Within binary-encounter-Bethe (BEB) theory on G0W0 levels//ωB97X-D3(BJ), gaseous ZnCl2(PMe3) (name: dichloro(trimethylphosphine)zinc) (remark: not checked against measurements) is found to have an electron-impact ionization rate coefficient (Maxwellian electrons, kT = 2 eV) of 5.5e-16 m³/s, an electron-impact ionization rate coefficient (Maxwellian electrons, kT = 3 eV) of 4.6e-15 m³/s, an electron-impact ionization rate coefficient (Maxwellian electrons, kT = 5 eV) of 3e-14 m³/s and an electron-impact ionization rate coefficient (Maxwellian electrons, kT = 10 eV) of 1.6e-13 m³/s.

Within binary-encounter-Bethe (BEB) theory on G0W0 levels//ωB97X-D3(BJ), gaseous NbCl4(OiPr) (name: tetrachloro(isopropoxo)niobium) (remark: not checked against measurements) is found to have an electron-impact ionization rate coefficient (Maxwellian electrons, kT = 2 eV) of 4.9e-16 m³/s, an electron-impact ionization rate coefficient (Maxwellian electrons, kT = 3 eV) of 4.8e-15 m³/s, an electron-impact ionization rate coefficient (Maxwellian electrons, kT = 5 eV) of 3.5e-14 m³/s and an electron-impact ionization rate coefficient (Maxwellian electrons, kT = 10 eV) of 1.9e-13 m³/s.

Within binary-encounter-Bethe (BEB) theory on G0W0 levels//ωB97X-D3(BJ), gaseous SiF3(OSiH3) (name: trifluoro(siloxy)silane) (remark: not checked against measurements) is found to have an electron-impact ionization rate coefficient (Maxwellian electrons, kT = 2 eV) of 5.7e-17 m³/s, an electron-impact ionization rate coefficient (Maxwellian electrons, kT = 3 eV) of 7.6e-16 m³/s, an electron-impact ionization rate coefficient (Maxwellian electrons, kT = 5 eV) of 7.4e-15 m³/s and an electron-impact ionization rate coefficient (Maxwellian electrons, kT = 10 eV) of 5.2e-14 m³/s.

gaseous Sn(tBu) (name: (tert-butyl)tin) was studied in binary-encounter-Bethe (BEB) theory on G0W0 levels//ωB97X-D3(BJ) (remark: not checked against measurements), where its electron-impact ionization rate coefficient (Maxwellian electrons, kT = 2 eV) equals 1.7e-15 m³/s, its electron-impact ionization rate coefficient (Maxwellian electrons, kT = 3 eV) equals 8.4e-15 m³/s, its electron-impact ionization rate coefficient (Maxwellian electrons, kT = 5 eV) equals 3.7e-14 m³/s and its electron-impact ionization rate coefficient (Maxwellian electrons, kT = 10 eV) equals 1.5e-13 m³/s.

gaseous MoCl3(NCMe)2 (name: bis(acetonitrile)trichloromolybdenum) was studied in binary-encounter-Bethe (BEB) theory on G0W0 levels//ωB97X-D3(BJ) (remark: not checked against measurements), where its electron-impact ionization rate coefficient (Maxwellian electrons, kT = 2 eV) equals 1.7e-15 m³/s, its electron-impact ionization rate coefficient (Maxwellian electrons, kT = 3 eV) equals 1.1e-14 m³/s, its electron-impact ionization rate coefficient (Maxwellian electrons, kT = 5 eV) equals 5.6e-14 m³/s and its electron-impact ionization rate coefficient (Maxwellian electrons, kT = 10 eV) equals 2.5e-13 m³/s.

gaseous AcOnBu (name: butyl acetate) was studied in binary-encounter-Bethe (BEB) theory on G0W0 levels//ωB97X-D3(BJ) (remark: not checked against measurements), where its electron-impact ionization rate coefficient (Maxwellian electrons, kT = 2 eV) equals 2.3e-16 m³/s, its electron-impact ionization rate coefficient (Maxwellian electrons, kT = 3 eV) equals 2.4e-15 m³/s, its electron-impact ionization rate coefficient (Maxwellian electrons, kT = 5 eV) equals 1.9e-14 m³/s and its electron-impact ionization rate coefficient (Maxwellian electrons, kT = 10 eV) equals 1.2e-13 m³/s.

Within binary-encounter-Bethe (BEB) theory on G0W0 levels//ωB97X-D3(BJ), gaseous InHMeCl (name: chlorohydrido(methyl)indium) (remark: not checked against measurements) is found to have an electron-impact ionization rate coefficient (Maxwellian electrons, kT = 2 eV) of 2.9e-16 m³/s, an electron-impact ionization rate coefficient (Maxwellian electrons, kT = 3 eV) of 2.5e-15 m³/s, an electron-impact ionization rate coefficient (Maxwellian electrons, kT = 5 eV) of 1.7e-14 m³/s and an electron-impact ionization rate coefficient (Maxwellian electrons, kT = 10 eV) of 8.4e-14 m³/s.

Within binary-encounter-Bethe (BEB) theory on G0W0 levels//ωB97X-D3(BJ), gaseous MoCl(CO)3 (name: tricarbonylchloromolybdenum) (remark: not checked against measurements) is found to have an electron-impact ionization rate coefficient (Maxwellian electrons, kT = 2 eV) of 5.7e-16 m³/s, an electron-impact ionization rate coefficient (Maxwellian electrons, kT = 3 eV) of 4e-15 m³/s, an electron-impact ionization rate coefficient (Maxwellian electrons, kT = 5 eV) of 2.4e-14 m³/s and an electron-impact ionization rate coefficient (Maxwellian electrons, kT = 10 eV) of 1.2e-13 m³/s.